DFT results

triclinic Zr15GeO32 [P1, triclinic]; r2SCAN; formation energy from the elements -3.6 eV/atom
WOF4 [I4]; r2SCAN+rVV10; formation energy from the elements -2.8 eV/atom; vs experiment: WOF4 (C2/m): formation enthalpy -333.3 kcal/mol (298 K)
cubic Re-Ir-Ga compound ReIrGa2 [Fm-3m, cubic]; r2SCAN; formation energy from the elements 0.0 eV/atom
rhombohedral strontium gallium oxide Sr3Ga2O6 [R-3, rhombohedral]; r2SCAN; formation energy from the elements -2.6 eV/atom
monoclinic Ga2AlAsTe3 [Cm, monoclinic]; HSE06; formation energy from the elements -0.5 eV/atom
monoclinic cesium gallium hydride CsGaH3 [C2/m, monoclinic]; r2SCAN; formation energy from the elements -0.3 eV/atom
alpha-europium molybdate; r2SCAN; formation energy from the elements -2.5 eV/atom
trigonal RbK2GdV2O8 [P-3m1, trigonal]; r2SCAN+U; formation energy from the elements -2.7 eV/atom